Simulation summary

## surface-hydroxylated m-ZrO2(-111) (4.5 OH_br/nm²), surface Zr atom (bonded to H and 6 O; 1.2 Å below the adsorbate-free surface's top heavy atom) beside intact adsorbed Si2H6, coverage 0.75 per nm²
PBEsol ΔSCF on r2SCAN+rVV10 geometries results
remark: its lab check passed, but had no case like this; its calibration, in a metal, may not carry over; a bond of the surface opens; less sure for a transition metal in a compound
Zr 3d5/2 core-level binding energy (CLBE, from the surface's pre-adsorption vacuum level, aligned to one measured peak): 185.80 eV